DFT results

MgTi4O8 [R-3m], +1.6% biaxial strain in the (0001) plane by r²SCAN -> (0001) out-of-plane strain -1.155 %
N8Si3Sn3 [R3, No. 146] by PET-OMAD-S (machine-learned potential) -> V/N 12.2 Å3/atom